Simulation summary

a model fitted to full electron-phonon transport (PBEsol, on bands fitted to HSE06's) gives pyroxene-type BiGaO3 a peak directionally averaged thermoelectric power factor for electrons, predicted by a model fit to full matrix elements of 2.6 μW/(cm K²).

a model fitted to full electron-phonon transport (PBEsol, on bands fitted to HSE06's, with spin-orbit coupling) predicts that tetragonal Cu2MgSiTe4 in I-42m has a peak directionally averaged thermoelectric power factor for electrons, predicted by a model fit to full matrix elements of 18 μW/(cm K²).

a model fitted to full electron-phonon transport (PBEsol, on bands fitted to HSE06's) predicts that HgCd2S3 in Cc has a peak directionally averaged thermoelectric power factor for electrons, predicted by a model fit to full matrix elements of 4.7 μW/(cm K²).

a model fitted to full electron-phonon transport (PBEsol, on bands fitted to HSE06's) gives tetragonal Ag2Cu2TiS4 in I-42m (carriers: both) a peak directionally averaged thermoelectric power factor for electrons, predicted by a model fit to full matrix elements of 4.5 μW/(cm K²).

a model fitted to full electron-phonon transport (PBEsol, on bands fitted to HSE06's) predicts that orthorhombic gallium sesquisulfide (Ga2S3) in Imm2 has a peak directionally averaged thermoelectric power factor for electrons, predicted by a model fit to full matrix elements of 3.9 μW/(cm K²).

a model fitted to full electron-phonon transport (PBEsol, on bands fitted to HSE06's) gives orthorhombic praseodymium scandate (PrScO3) in Pnma a peak directionally averaged thermoelectric power factor for electrons, predicted by a model fit to full matrix elements of 5.2 μW/(cm K²).

a model fitted to full electron-phonon transport (PBEsol, on bands fitted to HSE06's, with spin-orbit coupling) predicts that tetragonal ordered Cd0.5Zn0.5Te in I-42d (carriers: electrons) has a peak directionally averaged thermoelectric power factor for electrons, predicted by a model fit to full matrix elements of 8.9 μW/(cm K²).

a model fitted to full electron-phonon transport (PBEsol, on bands fitted to HSE06's, with spin-orbit coupling) predicts that chalcopyrite lithium gallium telluride has a peak directionally averaged thermoelectric power factor for electrons, predicted by a model fit to full matrix elements of 4.6 μW/(cm K²).

a model fitted to full electron-phonon transport (PBEsol, on bands fitted to HSE06's) predicts that orthorhombic Cd2ZnSe3 in Imm2 has a peak directionally averaged thermoelectric power factor for electrons, predicted by a model fit to full matrix elements of 5.8 μW/(cm K²).

a model fitted to full electron-phonon transport (PBEsol, on bands fitted to HSE06's) predicts that ZnBeO2 in I-42d has a peak directionally averaged thermoelectric power factor for electrons, predicted by a model fit to full matrix elements of 5.0 μW/(cm K²).

a model fitted to full electron-phonon transport (PBEsol, on bands fitted to HSE06's, with spin-orbit coupling) predicts that tetragonal Bi2OS2 in P4/nmm has a peak directionally averaged thermoelectric power factor for electrons, predicted by a model fit to full matrix elements of 21 μW/(cm K²).

a model fitted to full electron-phonon transport (PBEsol, on bands fitted to HSE06's) gives tetragonal lithium calcium silicate (Li2CaSiO4) in I-42m a peak directionally averaged thermoelectric power factor for electrons, predicted by a model fit to full matrix elements of 2.2 μW/(cm K²).

a model fitted to full electron-phonon transport (PBEsol, on bands fitted to HSE06's) predicts that CuZn2GaS4 in I-42m has a peak directionally averaged thermoelectric power factor for electrons, predicted by a model fit to full matrix elements of 5.9 μW/(cm K²).

a model fitted to full electron-phonon transport (PBEsol, on bands fitted to HSE06's) predicts that cubic beryllium telluride (BeTe) in F-43m (carriers: electrons) has a peak directionally averaged thermoelectric power factor for electrons, predicted by a model fit to full matrix elements of 38 μW/(cm K²).

a model fitted to full electron-phonon transport (PBEsol, on bands fitted to HSE06's) gives K3SmO3 in Imma a peak directionally averaged thermoelectric power factor for electrons, predicted by a model fit to full matrix elements of 1.5 μW/(cm K²).

a model fitted to full electron-phonon transport (PBEsol, on bands fitted to HSE06's, with spin-orbit coupling) gives orthorhombic Ag2S3 in Fdd2 a peak directionally averaged thermoelectric power factor for electrons, predicted by a model fit to full matrix elements of 5.7 μW/(cm K²).

a model fitted to full electron-phonon transport (PBEsol, on bands fitted to HSE06's) gives CdZn3Se4 in P-43m a peak directionally averaged thermoelectric power factor for electrons, predicted by a model fit to full matrix elements of 5.4 μW/(cm K²).

a model fitted to full electron-phonon transport (PBEsol, on bands fitted to HSE06's, with spin-orbit coupling) gives PtS2 in R-3m (carriers: electrons) a peak directionally averaged thermoelectric power factor for electrons, predicted by a model fit to full matrix elements of 38 μW/(cm K²).

a model fitted to full electron-phonon transport (PBEsol, on bands fitted to HSE06's) gives monoclinic Mg2GaSbN4 in Pc (carriers: electrons) a peak directionally averaged thermoelectric power factor for electrons, predicted by a model fit to full matrix elements of 11 μW/(cm K²).

a model fitted to full electron-phonon transport (PBEsol, on bands fitted to HSE06's) gives Ba2CuScO4 in P4/mmm a peak directionally averaged thermoelectric power factor for electrons, predicted by a model fit to full matrix elements of 4.3 μW/(cm K²).

a model fitted to full electron-phonon transport (PBEsol, on bands fitted to HSE06's) gives scheelite-type calcium selenate a peak directionally averaged thermoelectric power factor for electrons, predicted by a model fit to full matrix elements of 1.8 μW/(cm K²).

a model fitted to full electron-phonon transport (PBEsol, on bands fitted to HSE06's) gives hexagonal ordered Cs0.5Rb0.5O in P-62m a peak directionally averaged thermoelectric power factor for electrons, predicted by a model fit to full matrix elements of 1.2 μW/(cm K²).